According to r2SCAN+rVV10, Mn4Fe2GeSi in P-4m2 has an electronic DOS in a window of about ±0.4 eV centered on the Fermi energy of 0.651 states/eV per atom, a spin polarization ratio near the Fermi energy of -1.22 % and a largest atomic spin magnetic moment of 3.339 μB.
At the r2SCAN meta-GGA level, Fe3Pt4Ni2 in C2/m shows a lattice parameter a of 8.288 Å, a unit cell dimension b of 3.829 Å, a c lattice constant of 7.958 Å, a mass density of 14.66 g/cm³, a ⟨dNN⟩ of 2.587 Å and a conventional-cell β of 107.2 °.
At the mBEEF level, CrPd4 in I4/m (remark: not the ground state) shows a V/N of 14.6 Å³ per atom.
According to r2SCAN meta-GGA, Co6BSn2 in Fm-3m has a V/N of 11.7 Å³ per atom.